First-principles data

Task: estimate the HSE06 + one-dimensional multiphonon theory result for Hf on Si's site next to a vacancy of N in beta-Si3N4 (P63/m) (on the N site with 3 Si neighbours at a mean 1.73 Å, net spin 0 μB at charge +1 and 1 μB at charge 0) (remark: other routes probably dominate; such values missed their lab check badly, and real capture can be far faster).
Answer: direct MPE hole capture cross section at room temperature (initial charge 0) 3e-21 cm², direct MPE hole capture cross section at 150 K (initial charge 0) 1.6e-21 cm², direct MPE hole capture cross section at 450 K (initial charge 0) 7.3e-21 cm², nonradiative hole capture coefficient at room temperature, direct multiphonon emission, for a centre initially in charge state 0 3.4e-14 cm³/s and activation energy of the hole capture cross section near 300 K for charge state 0 0.04 eV